First-principles data

[DFT (PBEsol)] BaCaSbF (P4/nmm), on the lattice of BaCaAsF (remark: without LO-TO splitting): highest Γ-point phonon frequency = 258 cm-1
[DFT (PBEsol)] Sn2GeSe3 (P3m1, No. 156), (11-20) plane strained biaxially by +1.6%, remaining dimensions unchanged (remark: without LO-TO splitting): highest Γ-point phonon frequency = 169 cm-1